Simulation summary

| Formula | Symmetry | Functional | Remark | Result |
|---|---|---|---|---|
| UB2O6 | C2/c | HSE06 | - | calculated band-gap energy 4.8 eV |
| Ge4TeSe3 | P3m1 | r2SCAN+D4 | - | E_f -0.2 eV per atom |
| ThO(CN2) | C2/m | r2SCAN | - | mean atomic volume 13 A^3/atom |
| NaEuGaS3 | C2/m | r2SCAN | the magnetic order is undecided | net magnetic moment μ 1.2 μ_B/atom |